DFT results

| Crystal | Space group | Case | Method | Remark | Isotropic ³³S hyperfine constant [MHz] | Anisotropic ³³S hyperfine parameter b (A∥ = a + 2b) [MHz] |
|---|---|---|---|---|---|---|
| monoclinic hafnium dioxide | P2₁/c | S-Ti pair (SO–TiHf), charge +1, spin 1/2, on the O site with 3 Hf at a mean 2.08 Å, about C1 symmetry, nucleus: S with 1 O at 2.27 Å, 1 Ti at 2.32 Å and 3 Hf at 2.49 to 2.87 Å, part of the defect and with the most spin | PBEsol on HSE06 geometries | this charge is never the stable one; the isotropic part lacks core polarization | 39.7 | 47.8 |
| wurtzite ZnO | P63mc | Cu on Zn's site next to S on O's site, charge +2, spin 1/2, about C1 symmetry, nucleus: S with 1 O at 1.65 Å, 1 Cu at 2.18 Å and 2 Zn at 2.38 to 2.41 Å, part of the defect, 2.18 Å from the atom with the most spin | HSE06 | the isotropic part lacks core polarization | 42.7 | 22.4 |
| germanium | - | C-S pair (CGe–SGe), at the measured lattice, charge +1, spin 1/2, about C3v symmetry, nucleus: S with 3 Ge at 2.40 Å, part of the defect, 3.29 Å from the atom with the most spin | PBEsol on HSE06 geometries | the isotropic part lacks core polarization | 28.8 | 0.44 |